* In2ScAlAs4 (P3m1), (11-20) surface, 10.6 Å film: LDA EA 3.98 eV
* ZnHgF4 (100) surface (Cmmm), d_slab = 10.5 Å: LDA EA 6.65 eV
* chalcopyrite CuInS2 (I-42d), (110) surface, 9.9 Å film: PBEsol+U EA 4.59 eV; vs experiment: CuInS2 (chalcopyrite, I-42d): electron affinity 4.04 eV
* zirconium chloronitride (ZrNCl), 2D slab: PBE EA 4.60 eV
* HfO2, (001) film, about 10 Å thick, with Se for the outermost O: r2SCAN EA 3.96 eV
* SiGeO4 (100) surface (P2_1), d_slab = 4.3 Å: PBE EA 3.40 eV
* Bi2Mg2Ca, slab cut parallel to the (11-20) plane, around 10 Å in thickness: revTPSS EA 3.36 eV
* BiSb3Se6 (Cm), 2D slab, 1 ML: rev-vdW-DF2 EA 5.14 eV
* LaOBiTe2 (110) surface (P4/nmm), d_slab = 8.5 Å: r2SCAN EA 3.95 eV
* SnGeO4 (001) surface (P2_1/c), d_slab = 10.2 Å: PBEsol EA 6.29 eV
* sodium bismuth disulfide (NaBiS2) (R-3m), (11-20)-oriented surface, d_slab = 6.0 Å: PBE+D3 EA 3.83 eV
* MoWSe4 (Pmmn), 2D slab, 1 ML: HSE06 EA 3.54 eV
* Ga4In2SeS5 (Cm), 2D slab, 2 layers thick: PBE+D3(BJ) (remark: doubtful) EA 4.33 eV
* NaCl-type caesium chloride (001) surface, d_slab = 10.6 Å: HSE06 EA 0.98 eV
* silicon(IV) oxide (SiO2), slab cut parallel to the (001) plane, t ≈ 8 Å, outermost Si atoms replaced with Hf: PBEsol EA 1.55 eV
* gallium monosulfide (GaS) (R-3m), 2D slab, 1 ML: LDA EA 3.85 eV
* wurtzite AlP (P63mc), (10-10) surface, 6.7 Å film: LAK EA 3.74 eV
* SnGeSeTe (11-20) surface (R3m), d_slab = 4.2 Å: HSE06@PBE EA 3.66 eV
* GaInSe2 (R3m), 2D slab, 3 layers thick: PBEsol+D3(BJ) (remark: doubtful) EA 4.95 eV
* beta-AlGaO3 (100) surface, d_slab = 5.8 Å: PBEsol EA 3.76 eV
* elemental silicon-I (110) surface, H-capped slab of thickness 7.7 Å: PBEsol EA 3.62 eV
* Ga2SeS, sheet: PBEsol EA 3.83 eV
* magnesium metagermanate (MgGeO3) (C2/m), (100)-oriented surface, d_slab = 5.3 Å: LDA EA 4.97 eV
* HfTiO4 (I41/amd), (110) surface, 9.6 Å film: PBE EA 4.37 eV